DFT results

* Cd$_5$HgS$_4$Te$_2$ (P1, No. 1): WC (remark: doubtful: it includes the strain energy of another functional's geometry) formation energy -0.44 eV atom⁻¹
* HgMnSSe (Cm, No. 8): hybrid DFT (HSE06) (remark: not the ground state) formation energy -0.69 eV atom⁻¹
* AgGaGeSe4 (I-4): DFT (r2SCAN) formation energy -0.45 eV atom⁻¹
* Y$_2$PdAuAl$_4$ (Amm2, No. 38): hybrid DFT (HSE06) (remark: doubtful: it includes the strain energy of another functional's geometry) formation energy -0.86 eV atom⁻¹
* Mo2RhPt (P4/mmm): DFT (LDA) (remark: doubtful: it includes the strain energy of another functional's geometry) formation energy -0.26 eV atom⁻¹
* RbNaMg$_2$P$_2$ (P4mm, No. 99): BEEF-vdW formation energy -0.61 eV atom⁻¹
* HfW$_2$S$_6$ (P$\bar{3}$1m, No. 162): DFT (LDA) (remark: doubtful: it includes the strain energy of another functional's geometry) formation energy -0.99 eV atom⁻¹
* Hf$_3$AlN$_2$ (Immm, No. 71): r2SCAN+SOC (remark: doubtful: it includes the strain energy of another functional's geometry) formation energy -0.93 eV atom⁻¹
* ScInGaN$_3$ (P3m1, No. 156): PET-MAD-S 1.6 (machine-learned potential) formation energy -0.75 eV atom⁻¹
* Pt$_7$Zn (Fm$\bar{3}$m, No. 225): DFT (r2SCAN) formation energy -0.22 eV atom⁻¹
* ordered Ta$_{0.75}$Nb$_{0.25}$Te$_2$ (R$\bar{3}$m, No. 166): BEEF-vdW formation energy -0.30 eV atom⁻¹
* Ba2TlVO6 (I4/m): hybrid DFT (HSE06) (remark: doubtful) formation energy -2.19 eV atom⁻¹
* Cs$_2$Ag$_2$ZrS$_3$Se (P1, No. 1): DFT (r2SCAN) formation energy -1.24 eV atom⁻¹
* MgCdPb$_2$As$_4$ (I$\bar{4}$, No. 82): DFT (r2SCAN) formation energy -0.17 eV atom⁻¹
* TaHfS₃Se (No. 156): hybrid DFT (HSE06) (remark: doubtful: it includes the strain energy of another functional's geometry) formation energy -1.35 eV atom⁻¹
* ScZrRuRh (F$\bar{4}$3m, No. 216): PET-OMat-S (machine-learned potential) formation energy -0.79 eV atom⁻¹
* IrPtSi$_2$ (Pmn2$_1$, No. 31): SevenNet-l3i5 (machine-learned potential) formation energy -0.67 eV atom⁻¹
* RbCdYBr6 (P312): DFT-PBEsol formation energy -1.67 eV atom⁻¹
* ordered Ga₀.₂₅Al₀.₂₅In₀.₅Sb (Cm, monoclinic): SCAN+rVV10 (remark: doubtful: it includes the strain energy of another functional's geometry) formation energy -0.15 eV atom⁻¹
* Sn$_2$HfTe$_6$ (C2/m, No. 12): r2SCAN+rVV10 formation energy -0.39 eV atom⁻¹
* BiInO$_2$S (P4mm, No. 99): BEEF-vdW formation energy -1.18 eV atom⁻¹
* Sb$_2$Ga$_2$S$_5$Se (C2, No. 5): DFT-PBEsol formation energy -0.37 eV atom⁻¹
* RuPtAl$_2$ (P4/mmm, No. 123): DFT-PBEsol formation energy -0.93 eV atom⁻¹
* Sc4BiSb3Te4 (I4mm): r2SCAN+SOC formation energy -0.91 eV atom⁻¹
* Ti$_2$HfN$_3$ (Immm, No. 71): rev-vdW-DF2 formation energy -1.93 eV atom⁻¹
* Cu$_3$Se$_2$ (R32, No. 155): BLYP (remark: doubtful: it includes the strain energy of another functional's geometry) formation energy -0.05 eV atom⁻¹ [expt.: Cu3Se2 (P-421m): formation enthalpy = -96.8 kJ/mol (298.15 K, mean of direct synthesis calorimetry and electrochemical cell results)]
* ZnAlAsO (Pca2$_1$, No. 29): SevenNet-l3i5 (machine-learned potential) formation energy -0.90 eV atom⁻¹
* ordered CdS$_{0.8}$Se$_{0.2}$ (Cm, No. 8): DFT (r2SCAN) formation energy -0.81 eV atom⁻¹
* AgGeSb (F$\bar{4}$3m, No. 216): DFT (LDA) formation energy 0.16 eV atom⁻¹
* Ti2In (P63/mmc): hybrid DFT (HSE06) (remark: doubtful: it includes the strain energy of another functional's geometry) formation energy -0.14 eV atom⁻¹
* BaIr$_2$BAs (I4mm, No. 107): DFT-PBEsol formation energy -0.57 eV atom⁻¹
* SrBi$_2$S$_4$ (R$\bar{3}$m, No. 166): mBEEF (remark: doubtful: it includes the strain energy of another functional's geometry) formation energy -0.88 eV atom⁻¹